Computed values

monoclinic I6 Li1 Pa1 in #5; r2SCAN+rVV10; electron density of states mass: 32 m_e; effective density of conduction states at 300 K: 4.6e+21 per cm³; distance to the next conduction band: 0.12 eV; hole mass: 1.2 m_e; hole density of states mass: 1.8 m_e; effective density of valence states at 300 K: 6.2e+19 per cm³
rhombohedral N2 Sc1 Y1 in #166; r2SCAN; electron density of states mass: 0.69 m_e; effective density of conduction states at 300 K: 1.4e+19 per cm³; distance to the next conduction band: 4.41 eV; hole mass: 0.52 m_e; hole density of states mass: 0.65 m_e; effective density of valence states at 300 K: 1.3e+19 per cm³
tetragonal Ca2 Cl1 Fe1 O3 in #129; r2SCAN+U; electron density of states mass: 15 m_e; effective density of conduction states at 300 K: 1.4e+21 per cm³; distance to the next conduction band of its spin: 0.00 eV; hole mass: 1.4 m_e; hole density of states mass: 3.7 m_e; effective density of valence states at 300 K: 1.8e+20 per cm³
monoclinic Gd4 N2 S3 in #12; r2SCAN; electron density of states mass: 1.9 m_e; effective density of conduction states at 300 K: 6.8e+19 per cm³; distance to the next conduction band of its spin: 1.00 eV; hole mass: 0.92 m_e; hole density of states mass: 1.3 m_e; effective density of valence states at 300 K: 3.6e+19 per cm³
triclinic Ga2 Ni1 Se4 in #1; r2SCAN; electron density of states mass: 6.7 m_e; effective density of conduction states at 300 K: 4.3e+20 per cm³; distance to the next conduction band of its spin: 0.01 eV; hole mass: 2.0 m_e; hole density of states mass: 4.8 m_e; effective density of valence states at 300 K: 2.6e+20 per cm³
C8H10Cl2N6Zn in C2/c; r2SCAN+rVV10; electron density of states mass: 4.3 m_e; effective density of conduction states at 300 K: 2.2e+20 per cm³; distance to the next conduction band: 0.07 eV; hole mass: 2.2 m_e; hole density of states mass: 2.6 m_e; effective density of valence states at 300 K: 1e+20 per cm³
MgAl2Se4 in I-4; r2SCAN+rVV10; electron density of states mass: 0.54 m_e; effective density of conduction states at 300 K: 9.9e+18 per cm³; distance to the next conduction band: 0.05 eV; hole mass: 2.1 m_e; hole density of states mass: 11 m_e; effective density of valence states at 300 K: 9.6e+20 per cm³
orthorhombic Cr2 Mn1 O8 W1 in #65; r2SCAN+U; electron density of states mass: 1.7 m_e; effective density of conduction states at 300 K: 5.6e+19 per cm³; distance to the next conduction band of its spin: 0.15 eV; hole mass: 4.3 m_e; hole density of states mass: 6.3 m_e; effective density of valence states at 300 K: 3.9e+20 per cm³
monoclinic Co1 F4 Fe1 in #14; r2SCAN+U; electron density of states mass: 36 m_e; effective density of conduction states at 300 K: 5.4e+21 per cm³; distance to the next conduction band of its spin: 0.24 eV; hole density of states mass: 34 m_e; effective density of valence states at 300 K: 5.1e+21 per cm³; distance to the next valence band of its spin: 1.07 eV
TlHgIBr2 in P21/m; r2SCAN+rVV10; electron density of states mass: 1.7 m_e; effective density of conduction states at 300 K: 5.4e+19 per cm³; distance to the next conduction band: 0.09 eV; hole mass: 1.4 m_e; hole density of states mass: 2.8 m_e; effective density of valence states at 300 K: 1.2e+20 per cm³
trigonal K1 O3 Te1 Tl1 in #147; r2SCAN; electron density of states mass: 1.5 m_e; effective density of conduction states at 300 K: 4.6e+19 per cm³; distance to the next conduction band: 0.63 eV; hole mass: 1.5 m_e; hole density of states mass: 2.8 m_e; effective density of valence states at 300 K: 1.2e+20 per cm³
C4H12Cl4S2Sn in P21/c; r2SCAN+rVV10; electron density of states mass: 2.0 m_e; effective density of conduction states at 300 K: 7.2e+19 per cm³; distance to the next conduction band: 0.26 eV; hole mass: 2.2 m_e; hole density of states mass: 2.1 m_e; effective density of valence states at 300 K: 7.7e+19 per cm³